[PBEsol] bare Si(001) slab with the (2×1) reconstruction, band of the Si-H stretch of SiH bonded to three Si (one mode per cell) at the reacting site after the step PH3(g) → PH2* + H* (at the two atoms of one dimer (bare Si and bare Si)), slab model with a cell area of 2.4 nm² (remark: not checked against measurements; the product may have lower forms): infrared intensity per cell for polarization perpendicular to the surface = 9.0 km/mol
[PBEsol] amorphous SiO2 with 4.1 OH per nm², band of the bend of CH bonded to two C (mixed with the C-C stretch of CH bonded to two C; the highest in wavenumber of 6 such; one mode per cell) at the reacting site after the step O-H* + SiPh(OMe)3 → O-SiPh(OMe)2* + MeOH, 1.5 nm² cell (remark: not checked against measurements; one small patch, and a learned potential made the glass; the product may have lower forms; rough, from few k-points): in-plane IR intensity per cell (x + y) = 1.1 km/mol